Simulation summary

- GaN(0001) with three F for every four top Ga atoms, recoil ejection of F from the surface, single trajectory, topmost F bonded to 1 surface Ga atom and given 5.735 eV of kinetic energy along the outward normal, 1.05 nm² supercell, T = 0 K: r2SCAN molecular dynamics spin moment inside the atomic spheres of the fluorine at 7.38 fs 0.00 μB, spin moment inside the atomic spheres of the fluorine at 16.32 fs 0.00 μB, spin moment inside the atomic spheres of the fluorine at 25.64 fs 0.00 μB, spin moment inside the atomic spheres of the fluorine at 39.69 fs 0.42 μB, spin moment inside the atomic spheres of the fluorine at 56.3 fs 0.51 μB